Formula & Symmetry & System & Method & Remark & Result \\
\hline
(2×1)-reconstructed Si(100) surface with each dimer atom capped by one Cl & - & Mo atom (in Cl2MoO2; bonded to 2 O and 2 Cl, and to Cl of the surface) of reacted MoO2Cl2 (turned into Cl3MoO2 (with Cl from the slab, on Si)), adsorbed at a surface density of 0.85 × 10¹⁴ per cm² & HSE06 ΔSCF on r2SCAN+rVV10 geometries & its lab check passed, but had no case like this; its calibration, in a metal, may not carry over; other products may be lower; less sure, as electrons probably drifted into a level that the hole pulls down; functionals disagree widely; less sure for a transition metal in a compound & E$_B$(Mo 3d5/2) (adsorbate-free surface E$_{vac}$ = 0, calibrated to one experimental line) 237.78 eV \\
Pd$_3$Pb$_2$As & Cmc2$_1$ & r²SCAN geometry, cell setting with c < b < a & HSE06 + Boltzmann transport with a constant mean free path & the same calculation in r2SCAN missed its lab check & Hall carrier concentration n$_H$ at 295 K (from the magnitude of the mean R$_H$) 1.24 ×10²² cm⁻³; 295 K Hall mobility per nm of MFP 2.04 cm2/V·s \\
interstitial H solute at the (110) twin interface in NiSi with the MnP structure & - & with 2.94 solute atoms per square nanometre & r2SCAN & - & shortest H-Ni contact 1.66 Å; shortest H-Si contact 1.89 Å; Bader charge of the H solute -0.29 e; GB expansion along the plane normal, referenced to the clean GB 0.07 Å \\
the gas-phase dissociative electron attachment e⁻ + GaMe3(PH3) → GaMe2(PH3) + CH3⁻ & - & - & PBE0-D3(BJ)//ωB97X-D3(BJ) & not checked against measurements & thermochemical threshold at 0 K 3.17 eV \\
CH$_3$C(O)$_2$CHC(CH$_3$)O on Mo(111) & - & - & rev-vdW-DF2 & - & q$_{ads}$ (Bader) -1.95 e; adsorbate-induced work function change, one adsorbate per 1.2 nm² -0.39 eV; ω$_{max}$ of the adsorbate (harmonic) 3033 cm^-1 \\
HfO$_2$/nitrided-SiO$_2$ gate stack on Si(001) & - & Si dangling bond (backed by three Si) (charge 0; spin moment 1 μB; 1.1 Å into the Si from the Si/SiO2 interface at the channel's upper face; nearest its centre are Si at 0.0 Å, Si at 2.3 Å and Si at 2.3 Å) in a stack & PBEsol on HSE06 geometries & atoms' shifts narrowly missed their lab check; one small model of the interface & initial-state Si 2p binding energy shift due to the defect, for a single atom 0.0 Å from the defect centre 0.27 eV; initial-state Si 2p core-electron binding energy shift (ΔCEBE) induced by the defect on one atom lying 2.3 Å from its centre, the 3rd of 3 classes at that radius from highest to lowest value -0.11 eV; initial-state ΔBE(Si 2p) due to the defect (single atom, 2nd highest ΔBE of 3 site types 2.3 Å from defect center) 0.01 eV; initial-state Si 2p core-level shift (CLS) in binding energy due to the defect for a single atom at 2.3 Å from its centre (highest in value of 3 inequivalent sites there) 0.26 eV; initial-state O 1s binding energy shift due to the defect, for a single atom 2.9 Å from the defect centre -0.01 eV; initial-state O 1s binding energy shift due to the defect, for a single atom 3.2 Å from the defect centre 0.12 eV \\
a free-standing (011) film of 5 cation layers cut from polar orthorhombic (Pmn21) HfO2 & - & indexed on a 3.4 × 5.1 × 3.8 Å cell, 1×2 cell, with 1 × (O²⁻ added on the positive face and O²⁻ taken off on the negative face) per 87 Å² cell & LDA on r2SCAN+rVV10 geometries & not checked against measurements & total energy of the corresponding bulk phase relative to the bulk m-phase (P21/c) 101.0 meV per cation \\
an O vacancy near the interface of monoclinic HfO2(001) on amorphous SiO2 & - & 0.6 Å into the amorphous SiO2 from interface 2, at a site bonded to 1 Hf + 1 Si & r2SCAN & one site in one model; not converged with the cell's size; the same calculation in HSE06 missed its lab check & height of the +2/0 charge-state transition level above the valence band maximum of monoclinic HfO$_2$ 2.81 eV \\
clean RuAl(110) slab & - & surface Ru atom (bonded to 6 Al and 4 Ru, and to Cl of the adsorbate; level with the adsorbate-free surface's top heavy atom; one of 2 alike) beside reacted SiMe2Cl2 (split into C2H6Si (on Ru) and 2 × Cl (on Al and Ru)), adsorbed at a surface density of 1.00 × 10¹⁴ per cm² & r2SCAN ΔSCF on r2SCAN+rVV10 geometries & its lab check passed, but had no case like this; other products may be lower & ΔBE(Ru 3d5/2) vs. the substrate peak -0.09 eV; Ru 3d5/2 initial-state shift vs. the substrate line 0.01 eV; ΔBE_final(Ru 3d5/2) vs. substrate peak -0.10 eV \\
surface reaction H$_2$* + Br* → HBr* + H* on the W(110) surface & - & - & optB88-vdW//rev-vdW-DF2 & not checked against measurements & ΔE$_{rxn}$ (species adsorbed separately) 1.45 eV \\
NiSi$_2$ & Fm$\bar{3}$m & vacant Ni site (Va$_\text{Ni}$) & r2SCAN + transition-state theory with r2SCAN vibrations & this method missed its lab check on diffusion in compounds & lg D of the migrating defect, D in cm² s⁻¹, 300 °C -20.3 \\
aqueous cleavage of the Si-O bond of Si(OSi(OH)3)2(OH)-OSi(OH)3 (a cluster model of SiO2) by HF & - & 1 M etchant, 3 more waters treated explicitly, associative channel & PBE0-D3(BJ)/SMD//B3LYP-D4 & this method missed its lab check & ΔG‡(25 °C, largest rise from reactants or any earlier minimum) 60.9 kJ/mol; log10 of the Eyring rate constant per bond (s⁻¹) at 25 °C and 1 M etchant 2.1 \\
Ta$_2$C & P$\bar{3}$m1 & Ru diffusion via vacancies, Ta-site substitutional–vacancy pair, vacancy also on the Ta site & r2SCAN & a structure wasn't relaxed in its final electronic state & local magnetic moment on Ru in the most stable configuration 0.0 μB; relaxation volume in the lowest-energy state -5.7 Å³; d$_{min}$(Ru-C) in the lowest-energy configuration 2.12 Å \\
a-InGaZnO$_4$ (cooling rate 3 K/ps) & - & O atom (neighbours Ga at 1.82 Å (which has 4 O), Ga at 1.89 Å (4 O), In at 2.24 Å (6 O); 1.53 Å from the defect) at an O vacancy (charge +2; the missing O was bonded to 2 Ga and 1 Zn; nearest metals Ga at 1.9 Å, Ga at 2.0 Å, Zn at 2.7 Å, Zn at 2.8 Å and Zn at 3.2 Å) & r2SCAN with half a core hole & such values missed their lab check; a learned potential made the glass & change in oxygen K-edge X-ray absorption onset energy from that of the same atom without the defect 1.28 eV; centre-of-gravity shift of the O K-edge absorption spectrum with respect to the same atom in the defect-free cell 0.44 eV \\
CH2FCH=CH2(g) dissociating to CH2FCHCH(g) and H(g) & - & parent molecule: 3-fluoropropene & ωB97M-V//ωB97X-D3(BJ) & not checked against measurements & BDE at 0 K 4.76 eV \\
TiBr$_4$* + SiH$_3$* → TiBr$_3$* + SiH$_3$Br* step on the (111) surface of C54-phase TiSi$_2$ with Si termination & - & - & rev-vdW-DF2 & this method puts whole depositions too far uphill; a pose with a barely broken bond is lower & ΔE$_{rxn}$ (species adsorbed separately) 0.30 eV \\
Ge(100)-(2×1) with one OH and one H on each dimer (OH all on the same side of the row) and adsorbed AlCl3 & - & coverage 0.78 per nm², intact & HSE06-D3//r2SCAN+rVV10 & not checked against measurements & E$_{ads}$ (vs. ½ Al$_2$Cl$_6$) -1.71 eV \\
Cu & Fm-3m & jump of one solute Ge atom into a neighboring Cu vacancy, 2.53 Å jump with fractional vector 0, 0.5, 0.5 & LAK + a wind-force scattering model & the same calculation in r2SCAN missed its lab check & electron-wind coefficient K = Z*$_{wind}$ ρ for current along the jump (negative for a push along the electron flow) -360 μΩ cm \\
the gas-phase dissociation GaMe(OEt) → Ga(OEt) + CH3 & - & - & PBE0-D3(BJ)//ωB97X-D3(BJ) & not checked against measurements & BDE at 0 K 0.94 eV \\
m-Hf$_{0.5}$Zr$_{0.5}$O$_2$ (001) slab in vacuum (P21/c, 6 cation layers) & - & Hf and Zr alternating plane by plane, 1 surface O swapped one-for-one for NH on each side of a cell of area 27 Å² & r2SCAN+rVV10 & not checked against measurements; sensitive to the arrangement of H & cation layer 1–2 spacing change vs. bulk (layer 1 on the higher-E$_{vac}$ side) 0.9 %; cation layer 2–3 spacing change vs. bulk (layer 1 on the higher-E$_{vac}$ side) 1.3 %; cation layer 3–4 spacing change vs. bulk (layer 1 on the higher-E$_{vac}$ side) 1.1 %; cation layer 4–5 spacing change vs. bulk (layer 1 on the higher-E$_{vac}$ side) 1.3 %; cation layer 5–6 spacing change vs. bulk (layer 1 on the higher-E$_{vac}$ side) 0.8 % \\
cubic BAs & - & O substitutional on As (O$_\text{As}$), q = -1, spin moment 2 μB, O relaxed off-site, defect density 1e20 cm⁻³, T = 300 K, RTA without phonon-carrier scattering & r2SCAN + T-matrix and Boltzmann transport & this method missed its lab check on dopants that give free carriers; leaves out scattering by the defect's spin or reorientation & frequency below which phonons contribute 50% of κ$_L$ 2.1 THz; mean free path below which phonons carry 50% of the heat 500 nm \\
(111)-oriented bixbyite In$_2$O$_3$ with a clean surface & - & reaction InCl3(NMe3)* + 3 H* (on O) → In vacancy holding 3 H + InCl3(NMe3)(g) at a top In atom (originally bonded to 5 O), in-plane supercell area: 1.78 nm2 & r2SCAN+rVV10 & not checked against measurements; a state may be metastable; the last uptake includes an O atom's return to its site & energy change on desorption of the etch product 2.56 eV \\
amorphous phase of In-Ga-Zn-O with 3:1:1 cation stoichiometry & - & O atom (bonded to 2 In and 1 Ga at 1.84 to 2.23 Å), sample 3, generated by quenching, no defect introduced & r2SCAN with semicore states & such values missed their lab check; a learned potential made the glass & nuclear quadrupole coupling constant C_Q of ¹⁷O 5.98 MHz \\
amorphous phase of In-Ga-Zn-O with 1:3:2 cation stoichiometry & - & Ga atom (bonded to 4 O; 3.73 Å from the defect) at interstitial H (charge +1; as a hydroxyl; nearest metals Zn at 2.4 Å, In at 2.4 Å, Zn at 2.5 Å, Zn at 2.7 Å and Zn at 2.7 Å) & r2SCAN & such values missed their lab check; a learned potential made the glass & ⁷¹Ga QCC (C_Q) 12.6 MHz; EFG tensor asymmetry 0.86 \\
polar orthorhombic (Pca21) ZrO$_2$ with Ba on 9.38% of the cation sites and compensating vacancies on 4.69% of the O sites & - & zero stress, one Zr$_{29}$Ba$_3$O$_{61}$ special quasirandom structure (SQS) & LDA & not checked against measurements; the polar phase is strongly distorted & lattice parameter a 5.220 Å; unit-cell edge b 5.076 Å; lattice parameter c 5.130 Å \\
MoSi$_2$ & I4/mmm & C11b crystal, compressed along [100], cell otherwise free to relax & r2SCAN & - & strain perpendicular to both the compression axis and [010] at 0.8% axial shortening 0.1 %; strain perpendicular to both the compression axis and [010] at 2% axial shortening 0.3 %; strain perpendicular to both the compression axis and [010] at 4% axial shortening 0.6 %; strain perpendicular to both the compression axis and [010] at 6% axial shortening 0.9 %; strain perpendicular to both the compression axis and [010] at 8% axial shortening 1.3 %; strain perpendicular to both the compression axis and [010] at 10% axial shortening 1.7 % \\
one Ag atom on free-standing graphene with a six-atom hole (one ring) whose 6 rim atoms are replaced by O & - & - & r2SCAN+rVV10 & this method missed its lab check & E$_{sheet}$ + E$_{free}$ atom − E$_{sheet}$+atom at the most stable site 0.34 eV; energy at the penetration transition state, referenced to the free atom -0.24 eV; energy at the most stable site relative to bulk Ag 2.82 eV; relative energy of the pass-through transition state (zero: Ag atom in its bulk) 2.93 eV; relative energy of the deepest site (zero: adatom on pristine sheet) -0.07 eV; transition-state energy for passing through the sheet, relative to an adatom on the pristine sheet 0.04 eV \\
gas-phase reaction Sn(nPr)4 → SnH(nPr)3 + propene & - & - & CCSD(T)//PBE0-D3(BJ) & not checked against measurements & enthalpy change of the reaction at 298 K 103.3 kJ/mol \\
the gas-phase dissociative ionization e⁻ + Mg(OH)(OMe) → Mg(OMe) + OH⁺ + 2 e⁻ & - & - & PBE0-D3(BJ)//ωB97X-D3(BJ) & not checked against measurements & thermochemical threshold at 0 K 17.34 eV \\
O vacancy–Cl complex near the amorphous Al$_2$O$_3$/bixbyite In$_2$O$_3$(001) interface & - & 5.2 Å into the a-Al$_2$O$_3$ from interface 1 & r2SCAN & one site in one model; a nearby site is lower; a lower state of another sort isn't counted; a lower structure may be missing; not checked against measurements & BE w.r.t. free Cl atom (E$_F$ at bixbyite In$_2$O$_3$ VB edge, positive = bound) 2.13 eV; binding energy with respect to free atomic chlorine for a mid-gap Fermi level in bixbyite-type In$_2$O$_3$ (positive means favourable) 2.97 eV; E$_{bind}$(Cl) (isolated-atom reference, exothermic positive, E$_F$ = E$_{CBM}$ of bixbyite In$_2$O$_3$) 3.80 eV \\
gas-phase reaction PdCp(allyl) + H2O → Pd(allyl)(OH) + CpH & - & - & PBE0-D3(BJ) & not checked against measurements; the saddle lies below the separated products; the barrier from the reactants' complex may be much higher & single-step enthalpy barrier at 298 K from separated reactants 60.6 kJ/mol; entropy of activation at 298 K and 1 bar (elementary step, from separated reactants) -153 J/(mol K) \\
atomic H adsorbed on bare GaN(10-10) & - & coverage 1.01 per nm² & r2SCAN+rVV10 & - & deformation energy of the substrate 0.95 eV; interaction term of the adsorption energy, with adsorbate and surface in their deformed geometries -4.03 eV; non-local van der Waals contribution to the adsorption energy -0.03 eV; ZPE change on adsorption 0.32 eV; ω$_{max}$ of the adsorbate (harmonic) 3344 cm^-1 \\